With HSE06 hybrid DFT, we obtain for the (010) surface plane of CdMg2O4Zn (No. 8) (8.3 Å thick film) an E_vac − E_CBM of 3.3 eV.
Calculations on the (100) surface plane of Ba2Bi2Mg (No. 36) (5.0 Å thick film) with r2SCAN meta-GGA yield an E_vac − E_CBM of 1.5 eV.
Calculations on a nanosheet of BrSbTe (No. 156) (1L) with HSE06+D3(BJ) (remark: doubtful) yield an E_vac − E_CBM of 4.8 eV.
Calculations on the (10-10) surface plane of O8SiSrV2 (No. 147) (13.8 Å thick film) with HISS yield an E_vac − E_CBM of 4.7 eV.